At the DFT (r2SCAN) level, interstitial gallium (Ga_i) diffusion in dititanium nitride in P4_2/mnm shows a magnetic moment of Ga (in the lowest state) of 0 μB, a relaxation volume (in the lowest state) of 13.3 Å³, a shortest Ga-Ti distance (in the lowest state) of 2.30 Å and a shortest Ga-N distance (in the lowest state) of 2.68 Å.